First-principles data

* ZrTiGe (zirconium titanium germanide) in P4/nmm: GGA-PBEsol volume 18 Å³ per atom
* CsKIn2Pb2 in P4mm, +1.12% shear strain between [100] and [001]: GGA-PBEsol (remark: without LO-TO splitting) highest zone-center phonon 126 cm⁻¹